IGZO (P2/m), zinc divacancy (V_Zn–V_Zn), Ga and Zn ordered in rows, charge -1, spin 1/2, about C1 symmetry, nucleus: In with 6 O at 2.07 to 2.30 Å, 3.9 Å from the atom with the most spin; PBEsol on HSE06 geometries; ¹¹⁵In nuclear quadrupole coupling constant: -233 MHz; Voronoi spin population of the atom: 0.000 electrons
bixbyite indium(III) oxide (Ia-3), vacancy–F defect pair (V_In–F_O), charge -1, spin 1/2, on the In site with 6 O at a mean 2.19 Å, about C1 symmetry, nucleus: In with 6 O at 2.05 to 2.28 Å, 2.28 Å from the atom with the most spin; DD-PBE0 on HSE06 geometries (remark: this charge is never the stable one; the sign means little, as η is near 1); ¹¹⁵In nuclear quadrupole coupling constant: -202 MHz